First-principles data

formula, functional, unrelaxed work of separation [J/m²], spacing [Å], work function of the contact [eV], change of vacuum level on adding the sheet [eV]
1L antimonene supported on Bi(0001), r2SCAN+rVV10, 0.326, 3.089, 4.057, -0.072